Calculated properties

[r2SCAN, with independent particles] La₂ZnSb₄ (#115): film k at 365 nm = 2.74, real part of the film's complex refractive index at 365 nm = 2.92